First-principles data

Compound & System & Method & Remark & Shortest Ir-Ir bond length in the cluster [Å] & d_min to surface H [Å] & Cluster charge by Bader (QTAIM) partitioning [e] & Cluster adhesion energy referenced to the unrelaxed gas-phase cluster in its supported shape (positive means bound) [eV] \\
\hline
2-atom Ir cluster adsorbed on H-passivated Ge(100)-2×1, one H bonded to every dimer atom & lowest form found, including any reaction with the surface & r²SCAN+rVV10 & it reacts with the surface, and a lower structure may well be missing & 2.86 & 1.54 & -1.05 & 10.26 \\